Computed values

| compound | space group | system | theory | density of states within about 0.4 eV of the Fermi energy [states/eV per atom] |
|---|---|---|---|---|
| GaMg | P-1, No. 2 | tin substitutional on gallium, 1 in 16 | PBEsol | 0.310 |
| IrBa$_2$O$_4$ | I4/mmm, No. 139 | neutral vacant iridium site, 35-atom cell | r2SCAN | 0.571 |